## IO5V (P2_1, monoclinic)
r²SCAN+D4 results
net magnetic moment μ: 0.00 μB/atom

## I2Zr (P6_3/mmc, hexagonal)
r²SCAN+rVV10 results
net magnetic moment μ: 0.00 μB/atom